With r2SCAN, we obtain for interstitial O near the interface of SiO2 on 4H-SiC(1-100) (0.0 Å into the 4H-SiC from interface 2, bonded to 1 C + 1 Si at charge +1, bonded to 2 Si at charge -2) (remark: one site in one model; a metastable level in HSE06; its rebonding leaves an atom further out short of a bond; the defect moves or rebonds away from this site; its depth differs with its charge; the same calculation in HSE06 missed its lab check) a thermodynamic transition level ε(-1/-2) relative to the 4H-SiC valence band maximum of 1.98 eV.